Simulation summary

| Formula | Space group | Method | Result |
|---|---|---|---|
| FrFePO₄·6H₂O | Imm2, orthorhombic | r²SCAN+U | m(Fe) 3.51 μB |
| RbAgMn₂Br₈ | P3̄, trigonal | r²SCAN+U+rVV10 | m(Ag) -0.37 μB; m(Mn) 4.26 μB |
| Rb₂SrPuBr₆ | P2₁/c, monoclinic | r²SCAN+U | m(Pu) 5.60 μB |
| Fe4NiPd15 | P4/mmm | r2SCAN meta-GGA | m(Ni) 1.15 μB |
| Ti2AuAl3 | P63/mmc | r2SCAN meta-GGA | m(Ti) 0.63 μB |
| rhodium dioxide (RhO₂) | Pa3̄, cubic | r2SCAN meta-GGA | m(Rh) 0.34 μB; m(O) 0.19 μB |
| TaMnPd₁₄ | P4/mmm, tetragonal | r2SCAN meta-GGA | m(Ta) -0.07 μB; m(Mn) 4.18 μB |
| InTaVO₆ | C2/c, monoclinic | r²SCAN+U | m(V) 0.79 μB |